Task: estimate the WC result for tetragonal Au₂AsPO₈ (space group P4̄) (remark: doubtful: it includes the strain energy of another functional's geometry).
Answer: mixing energy relative to AuAsO₄ and AuPO₄ in the I4̄ structure 6.289 meV/atom